First-principles data

| formula | system | functional | remark | dTS(I-Si), breaking bond [angstrom] | absolute value of the transition-state imaginary frequency, frozen slab [cm-1] | net adsorbate charge at the transition state from Bader analysis [e] | ZPE difference between transition state and initial state [eV] |
|---|---|---|---|---|---|---|---|
| reaction SiH2I2* → SiH2I* + I* on Si-terminated IrSi(011) (axes b < a < c) precovered with 2.5 CH2CHCH2 per nm² | A = 1.57 nm² | rev-vdW-DF2 | the saddle is mainly another motion than the bond's breaking | 2.54 | 92 | 0.06 | -0.08 |